Simulation summary

r²SCAN predicts that NaMgBO3 (C2/m, monoclinic) has a magnetization M of 0.0 Bohr magnetons per atom.